With transition-state theory on optB88-vdW//r²SCAN+rVV10, we obtain for the reaction [C6H5N]H* + Y(MeCp)3 → [C6H5N]Y(MeCp)2* + MeCpH (Y(MeCp)3 = tris(methylcyclopentadienyl)yttrium) at a full inhibitor layer of aniline (bound by aniline + OH* → C6H6N* + H2O; 4.2 per nm²), less one molecule per cell, on amorphous HfO₂ with 6.7 OH/nm² (1.19 nm² periodic slab, gas held at 10 Pa) (remark: not checked against measurements; an unconfirmed saddle; one patch of a glass that a learned potential made; the separated products may be too high; with estimated vibrations) a log10 of the net rate per site in s⁻¹ at 150 °C, ignoring competing reactions of -14.7, a log10 of the net rate per site in s⁻¹ at 250 °C, ignoring competing reactions of -12.5 and a log10 of the net rate per site in s⁻¹ at 350 °C, ignoring competing reactions of -11.0.